r²SCAN+rVV10 run on α-cristobalite SiO2(101) with 4.9 single silanols per nm², reaction O-Hf(C5H5)(NMe2)2* + O3 → O-Hf(C5H5)(NMe2)(NMeCH2-OOOH)* (oxidant's insertion; following O-H* + HfCp(NMe2)3 → O-Hf(C5H5)(NMe2)2* + HNMe2; the grafted Hf is bonded to one O of the surface), 1.63 nm² cell (remark: not checked against measurements; an electron probably moves on adsorption; the surface has already gained unpaired spins) finished: binding energy before reaction (negative if bound) = -1.22 eV
rev-vdW-DF2//r²SCAN+rVV10 run on OH- and H-passivated Si(100)-2×1 with one of each per dimer, lined up on opposite sides of the dimer row, reaction O-H* + SiH2Cl2 → O-SiH2Cl* + HCl (first ligand exchange), 1.18 nm² cell (remark: not checked against measurements) finished: initial-state adsorption energy ΔE_ads (negative if energetically favourable) = -0.49 eV, net energy change from isolated reactants to isolated products = -0.37 eV, E(adsorbed products before desorption) − E(separated reactants) = -0.62 eV, ΔE_des (gaseous product) = 0.25 eV